First-principles data

With rev-vdW-DF2, we obtain for an ordered monolayer of the thiol C18H38S (R-SH → RS* + ½ H2, R = octadecyl) on clean copper (100) surface (3.94 molecules per square nanometre, with 1 in the computational cell) (remark: this kind of calculation missed its lab check; without the metal adatoms that real thiolates bind; such tilts were far too large) an inclination of the molecular tails to the surface normal of 48 degrees.